Computed values

Calculations on (2,4-dimethylpentadienyl)(ethylcyclopentadienyl)ruthenium adsorbed on amorphous Ta2O5 with 4.7 OH per nm² (1.27 nm² cell) with r2SCAN+rVV10 (remark: one patch of a glass that a learned potential made; the slab has a lower form) yield a shortest distance from the molecule's Ru to the surface's H of 2.57 Å and a net Bader charge of the adsorbed molecule of 0.08 e.
With r2SCAN+rVV10, we obtain for bis(ethylcyclopentadienyl)ruthenium adsorbed on amorphous Si2N2O slab bearing NH2 (1.7 nm⁻²), OH (3.4 nm⁻²) and NH (3.4 nm⁻²) (lateral cell area: 1.18 nm²) (remark: one patch of a glass that a learned potential made; the slab has a lower form) a shortest distance from the molecule's Ru to the surface's H of 2.87 Å and a net Bader charge of the adsorbed molecule of 0.04 e.
Calculations on bis(2,4-dimethylpentadienyl)ruthenium adsorbed on methylated amorphous SiO2 as a model for SiOCH, with 2.8 Si–CH3 nm⁻² and 1.4 OH nm⁻² (lateral cell area: 1.45 nm²) with r2SCAN+rVV10 (remark: one patch of a glass that a learned potential made; the slab may have a lower form) yield a shortest distance from the molecule's Ru to the surface's H of 2.69 Å and a net Bader charge of the adsorbed molecule of 0.05 e.
Calculations on bis(ethylcyclopentadienyl)ruthenium adsorbed on amorphous WO3 with an OH density of 4.1 nm⁻², as a model of native W oxide (lateral cell area: 1.46 nm²) with r2SCAN+rVV10 (remark: one patch of a glass that a learned potential made) yield a shortest distance from the molecule's Ru to the surface's H of 2.38 Å and a net Bader charge of the adsorbed molecule of 0.17 e.
Calculations on bis(ethylcyclopentadienyl)ruthenium adsorbed on a full inhibitor layer of aniline (bound by aniline + OH* → C6H6N* + H2O; 3.6 per nm²), less one molecule per cell, on w-CoO(0001) with a bridging OH density of 5.7 × 10¹⁴ cm⁻² (Co native oxide model) (lateral cell area: 1.40 nm²) with r2SCAN+rVV10 (remark: the reference layer relaxed to a lower form) yield a shortest distance from the molecule's Ru to the surface's H of 2.80 Å, a z(Ru, precursor) − z(top heavy atom, undisturbed layer) of -0.5 Å and a net Bader charge of the adsorbed molecule of -0.01 e.